First-principles data

F<sub>6</sub>NaScSr (space group P-31c, #163); DFT-r2SCAN; calculated smallest valence-to-conduction band separation at the same k-point: 7.94 eV
RbMgPO<sub>4</sub>·6H<sub>2</sub>O (space group Pmn2<sub>1</sub>, #31); DFT-HSE06; calculated smallest valence-to-conduction band separation at the same k-point: 6.72 eV; calculated band gap including spin-orbit coupling: 6.68 eV
Be2TeSe (space group I-42d); DFT-HSE06; calculated smallest valence-to-conduction band separation at the same k-point: 2.95 eV; calculated band gap including spin-orbit coupling: 2.74 eV; calculated smallest direct gap including spin–orbit coupling (SOC): 2.74 eV
CrCu<sub>2</sub>Se<sub>4</sub> (space group P-42m, #111); DFT-HSE06; calculated smallest valence-to-conduction band separation at the same k-point: 0.92 eV; calculated band gap including spin-orbit coupling: 0.83 eV; calculated smallest direct gap including spin–orbit coupling (SOC): 0.93 eV
Br<sub>6</sub>CsDyMn (space group P312, #149); DFT-HSE06 (remark: 4f levels left out); calculated smallest valence-to-conduction band separation at the same k-point: 4.87 eV
cubic H<sub>6</sub>K<sub>2</sub>Si (space group Fm-3m, #225); DFT-r2SCAN; calculated smallest valence-to-conduction band separation at the same k-point: 2.96 eV
RbKMoS4 (space group P21/m); DFT-HSE06; calculated smallest valence-to-conduction band separation at the same k-point: 2.39 eV; calculated band gap including spin-orbit coupling: 2.35 eV
Li<sub>4</sub>MnO<sub>4</sub> (space group P-1, #2); DFT-HSE06; calculated smallest valence-to-conduction band separation at the same k-point: 2.40 eV
GeRb<sub>2</sub>Te<sub>4</sub>U (space group P2/m, #10); DFT-HSE06; calculated smallest valence-to-conduction band separation at the same k-point: 1.52 eV
Ba<sub>2</sub>O<sub>6</sub>PtPu (space group C2/m, #12); DFT-HSE06; calculated smallest valence-to-conduction band separation at the same k-point: 1.14 eV
CLiPaSe (space group R-3m, #166); DFT-HSE06; calculated smallest valence-to-conduction band separation at the same k-point: 1.37 eV; calculated band gap including spin-orbit coupling: 1.04 eV; calculated smallest direct gap including spin–orbit coupling (SOC): 1.35 eV
Na<sub>2</sub>Pd<sub>3</sub>S<sub>4</sub> (space group Fddd, #70); DFT-HSE06; calculated smallest valence-to-conduction band separation at the same k-point: 1.64 eV; calculated band gap including spin-orbit coupling: 1.63 eV